At the HSE06+D3 level, GeH3Cl (Cmc21) shows a longest distance from H to its first shell of neighbours of 1.515 Å.
At the r²SCAN level, HfSeH₂ (Pmn2₁, #31) (+1% [100] uniaxial strain) shows a longest distance from H to its first shell of neighbours of 2.181 Å and a mean transverse strain of -0.164 %.
At the HSE06 level, Tl₂H₂I₃Br (Fmm2, #42) shows a longest distance from H to its first shell of neighbours of 1.901 Å.